{"compound": "coincidence interface of B20 CoSi(001) with bcc Ta(110)", "system": "commensurate 6:15 supercell, rotated 1°, with Ta strained 2.7%/-3.2%", "method": "GGA-PBEsol", "remark": "not checked against measurements; an idealized interface; the interface was relaxed in a higher electronic state; its electronic or magnetic state is unsure", "work of cleaving inside the CoSi, leaving its interfacial layer attached [J/m²]": 3.67}
{"compound": "the coincidence interface of B20 CoSi(001) with Ta-terminated WC-type TaN(0001)", "system": "matched at 8:21 surface cells, rotated by 0°, TaN strained by -0.5% and -1.5%", "method": "GGA-PBEsol", "remark": "not checked against measurements; an idealized interface; the interface was relaxed in a higher electronic state; its electronic or magnetic state is unsure", "work of cleaving inside the CoSi, leaving its interfacial layer attached [J/m²]": 3.52}